Computed values

r²SCAN molecular dynamics gives the recoil ejection of Si from the surface of β-Si3N4(10-10), initially bare, with 2 N replaced by 3 O at 0.8 per nm² (outward kick perpendicular to the surface on the Si atom (3 Si-N plus 1 Si-O surface bonds, 2.20 Å below the top atom), 1.32 nm² supercell at 0 K, one trajectory after 22.26 eV recoil) a displacement of Si along the outward surface normal after 39.12 fs of 3.56 Å, a displacement of Si along the outward surface normal after 49.34 fs of 4.08 Å, a displacement of Si along the outward surface normal after 59.2 fs of 4.50 Å, a displacement of Si along the outward surface normal after 74.84 fs of 5.06 Å, a displacement of Si along the outward surface normal after 89.36 fs of 5.51 Å and a displacement of Si along the outward surface normal after 107.17 fs of 6.01 Å.